crystal  symmetry  case  functional  surface energy [J/m²]
cubic Fe6Ga2N  Fm-3m, no. 225  (111)-oriented surface  r2SCAN meta-GGA  1.62
orthorhombic ScTi5N3  Pmn2_1, no. 31  (311)-oriented surface  r2SCAN meta-GGA  2.24
orthorhombic VO(AsO4)  Pnma, no. 62  (013)-oriented surface  r2SCAN+rVV10  0.78
monoclinic Ta2PtSe7  C2/m, no. 12  (401)-oriented surface  r2SCAN+rVV10  0.24
rhombohedral Mg3Ni3Al2  R-3m, no. 166  (40-41)-oriented surface, no spin  r2SCAN meta-GGA  1.49
tetragonal Ba3In2O6  I4/mmm, no. 139  (101)-oriented surface  r2SCAN meta-GGA  0.77
hexagonal PdXe35  P-6m2, no. 187  (21-30)-oriented surface  r2SCAN+rVV10  0.06
tetragonal Fe9Co2Cu  P4/mmm, no. 123  (111)-oriented surface  r2SCAN meta-GGA  2.55
tetragonal Li2MgZnAs2  I-42d, no. 122  (112)-oriented surface  r2SCAN meta-GGA  0.58
monoclinic La2CuNbO6  P2_1/c, no. 14  (100)-oriented surface  r2SCAN meta-GGA  0.81
Ba2SnS4  P21/c  (010) surface  r2SCAN+rVV10  0.45
tetragonal Ni4IrPd3  P4/mmm, no. 123  (201)-oriented surface  r2SCAN meta-GGA  1.75
orthorhombic Ba2In2O5  Pbam, no. 55  (110)-oriented surface  r2SCAN meta-GGA  0.84
RbBa2Pt8  R3m  (0001) surface, another cut  r2SCAN meta-GGA  0.82
cubic Nb6CuTe  Pm-3, no. 200  (201)-oriented surface  r2SCAN meta-GGA  1.96
trigonal LiTa2S6  P-31m, no. 162  (10-11)-oriented surface  r2SCAN+D4  0.17